DFT results

crystal, symmetry, theory, formation energy from the elements [eV atom⁻¹]
orthorhombic FeGa6Ni, #31, GGA-PBEsol, -0.3